Task: estimate the r2SCAN+rVV10 with HSE06 band edges result for Zn on Sb's site in stibnite Sb2S3 in Pnma (on the 4c site with 6 S neighbours at a mean 2.84 Å, in the growth that favours it most, with chemical potentials relative to the elements of -1.95 eV for Zn and -0.8 eV for Sb) (remark: not checked against measurements).
Answer: charge-state +1 formation energy (E<sub>F</sub> at the VB maximum) 0.49 eV, charge-state -1 formation energy (E<sub>F</sub> at the VB maximum) 1.65 eV and defect formation energy E^f for a mid-gap Fermi level 0.74 eV

Q: What does harmonic transition-state theory on RPBE//rev-vdW-DF2 give for the reaction Al(Me-amd)Cl2* → AlCl2* + Me-amd* on Al-terminated NiAl(100) (Me-amd: N,N'-dimethylacetamidinate)?
A: The decadic logarithm of the forward rate coefficient in s⁻¹ at 200 °C is 9.0, the decadic logarithm of the forward rate coefficient in s⁻¹ at 300 °C is 9.9, the decadic logarithm of the forward rate coefficient in s⁻¹ at 400 °C is 10.5 and the log10 of the reactive sticking probability at 300 °C is 0.0.

Q: What does transition-state theory on RPBE//r2SCAN+rVV10 give for the reaction Si3H8(g) → Si3H7* + H* (dissociative adsorption) at neighbouring atoms of two dimers in one row (bare Ge and bare Ge) on 2×1-reconstructed clean Ge(001) (2.56 nm² cell) (remark: r2SCAN+rVV10 missed its lab check on barriers)?
A: The common logarithm of the barrier-crossing frequency per free site, in s⁻¹, from the gas at 1 Torr and 300 °C is -7.3, the common logarithm of the barrier-crossing frequency per free site, in s⁻¹, from the gas at 1 Torr and 400 °C is -6.3 and the common logarithm of the barrier-crossing frequency per free site, in s⁻¹, from the gas at 1 Torr and 500 °C is -5.5.

Task: estimate the LC-ωPBE-D3(BJ)/SMD//B3LYP-D4 result for Si–Si bond oxidation by H<sub>2</sub>O<sub>2</sub> in the presence of HF in water (SiH<sub>2</sub>(OH)-SiH<sub>3</sub> cluster model of Si) (3 further explicit waters, etchant at 1 mol/L, its parts already together, multistep oxidation) (remark: this method missed its lab check).
Answer: largest free energy barrier at 25 °C measured from the reactants or any preceding minimum 117.9 kJ mol⁻¹ and log10 of the per-bond transition state theory rate in s⁻¹ at 25 °C with 1 M preformed etchant complex -7.9

Task: estimate the rev-vdW-DF2//r2SCAN+rVV10 result for PH3 adsorbed on β-Si3N4(0001) with 6.0 Cl and 6.0 NH per nm² (coverage 0.67 per nm², intact) (remark: not checked against measurements).
Answer: adsorption energy, negative when adsorption is favourable -0.15 eV

Q: What does B3LYP-D4/C-PCM give for the reaction intermediate for cleavage of the Al–N bond in AlCl2(H2O)-NHAl(OH)2(H2O) (AlN cluster model) by H3PO4 in aqueous solution (3 further explicit waters, etchant at 1 mol/L, a path on which the metal first binds the new group; at this point: with the bond whole and a new group other than water on the metal)?
A: The d(Al–N) for the bond to the leaving group is 1.984 Å.

Q: What does optB86b-vdW on r2SCAN geometries give for vacancy-mediated migration of gold in hafnium(IV) carbide in No. 225 (on C's site, paired with a vacancy of C) (remark: not checked against measurements)?
A: The binding energy of the solute–vacancy pair (positive values mean binding) is 0.16 eV.

Q: What does r²SCAN give for Ni<sub>i</sub> in Al7 B1 N8 in No. 8 (an ordered alloy) (remark: a lower state may be missing)?
A: The no. of unpaired e⁻ (charge +4) is 0.0, the no. of unpaired e⁻ (charge +2) is 2, the no. of unpaired e⁻ (charge +1) is 1, the no. of unpaired e⁻ (charge 0) is 0.0, the no. of unpaired e⁻ (charge -1) is 1 and the no. of unpaired e⁻ (charge -2) is 0.0.

Q: What does rev-vdW-DF2//r2SCAN+rVV10 give for the etch step *TaCl2 + *Cl → TaCl3(g) (the Ta is an adatom, and takes Cl from the terrace) on Ta(110) with 0.8 Cl per nm² on its terrace (1.23 nm² cell) (remark: not checked against measurements; a higher saddle may lie on the way; a structure isn't fully relaxed; its electronic state is in doubt; the saddle may be that of another motion)?
A: The backward barrier from the adsorbed product state is 0.15 eV.

Q: What does ωB97M-V/SMD//B3LYP-D4 with 12 explicit outer waters give for the water-solvated [Cd(C<sub>2</sub>H<sub>3</sub>O<sub>2</sub>)(OH)(H<sub>2</sub>O)<sub>3</sub>] complex (octahedral, singlet, ligand bound by 2 carboxyl O; ligand, in any protonation state: acetate)?
A: The Σq_IAO(outer H2O) is -0.04 e.

Q: What does r2SCAN+rVV10 give for freestanding 2H-MoS<sub>2</sub> (monolayer, 2% biaxial tensile strain) with one adsorbed Ni atom (remark: not checked against measurements)?
A: The binding energy of the free neutral atom to the sheet (positive if bound) is 3.36 eV.

Q: What does DD-RSH-CAM give for Ta<sub>Mg</sub> in ordered Mg<sub>0.125</sub>Zn<sub>0.875</sub>Se in No. 216 (an ordered alloy)?
A: The d<sub>NN</sub>(Ta–Se) at q = +3 is 2.39 Å, the Ta dopant offset from the lattice site at q = +3 is 0.02 Å, the d<sub>NN</sub>(Ta–Se) at q = +2 is 2.47 Å, the Ta dopant offset from the lattice site at q = +2 is 0.02 Å, the d<sub>NN</sub>(Ta–Se) at q = +1 is 2.52 Å and the Ta dopant offset from the lattice site at q = +1 is 0.01 Å.